Calculated properties

RPBE run on Cl diffusion along the Σ13 (320)[001] symmetric tilt grain boundary in fcc Cu (remark: the same calculation in r2SCAN missed its lab check) finished: substitutional chlorine energy relative to the most stable chlorine state there = 0.25 eV, energy of the Cl_Cu–v_Cu pair above the most favourable Cl configuration there = 0.00 eV, energy penalty for Cl as an interstitial or interstitialcy relative to its most stable state there = 0.45 eV